According to r2SCAN+D3(BJ), a neutral Bi self-interstitial (Biᵢ) in Bi₂SbSe₃ (space group P3̄m1, No. 164) (36-atom supercell, elemental reference states) has a formation energy of 2.08 eV. At the DFT-PBEsol level, a neutral missing Co atom (VCo) in Zr₂Co₂Au (space group P4/mbm, No. 127) (30-atom supercell, elemental reference states) shows a formation energy of 0.47 eV. At the DFT-PBEsol level, a neutral Ca vacancy in CaZnSi (space group P63/mmc) (54-atom cell, from the pure elements) (remark: doubtful) shows a formation energy of 3.21 eV. According to r2SCAN+rVV10, a neutral Co-on-Ni antisite (CoNi) in Fe₄Co₃Ni (space group Pmmm, No. 47) (32-atom supercell, elemental reference states) has a formation energy of -0.55 eV. According to DFT-r2SCAN, a neutral missing Ga atom (VGa) (site 3 of 4) in Ga₇As₂Sb₅ (space group I4̄m2, No. 119) (28-atom supercell, elemental reference states) has a formation energy of 2.92 eV. According to DFT-HSE06, a neutral missing Cu atom (VCu) in Sc₃CuO (space group Cmcm, No. 63) (30-atom supercell, elemental reference states) (remark: doubtful: it includes the strain energy of another functional's geometry) has a formation energy of 1.27 eV. At the DFT-PBEsol level, a neutral O interstitial defect (Oᵢ) in Ga₇P₃AsSb₃ (space group Cm, No. 8) (42-atom supercell, elemental reference states) shows a formation energy of -2.06 eV. According to HSE06+D3(BJ), a neutral Se vacancy (site 5 of 7) in SnPt3SSe7 (space group P3m1) (48-atom cell, from the pure elements) (remark: doubtful: it includes the strain energy of another functional's geometry) has a formation energy of 2.82 eV. At the DFT-r2SCAN level, a neutral B-on-Al antisite (BAl) in AlBN₂ (space group R3m, No. 160) (52-atom supercell, elemental reference states) shows a formation energy of 0.27 eV. According to r2SCAN+D3(BJ), a neutral N interstitial in RhPt2Zn4 (space group I4/mmm) (28-atom cell, from the pure elements) has a formation energy of 2.38 eV. According to MACE-MPA-0 (machine-learned potential), a neutral missing La atom (VLa) (next to 4 Au and 3 Pt) in La₄Pt₃Au (space group Pmm2, No. 25) (32-atom supercell, elemental reference states) has a formation energy of 2.40 eV. According to DFT (LDA), a neutral missing Br atom (VBr) in Tl₂PdBr₄ (space group P4/mmm, No. 123) (28-atom supercell, elemental reference states) (remark: doubtful: it includes the strain energy of another functional's geometry) has a formation energy of 2.73 eV.